Cl4Np2O3 (P-1, #2) / r2SCAN+rVV10 / volume: 21.1 Å³/atom